{"formula": "monoclinic Ca3YPt4Cd2", "sg": "C2", "xc": "r2SCAN", "average nearest-neighbor distance around Ca (CN = 15) [angstrom]": 3.366, "average nearest-neighbor distance around Y (CN = 15) [angstrom]": 3.352}
{"formula": "Ca3LaPd2Zn4", "sg": "C2", "xc": "PBEsol", "average nearest-neighbor distance around Ca (CN = 15) [angstrom]": 3.349, "average nearest-neighbor distance around La (CN = 15) [angstrom]": 3.357}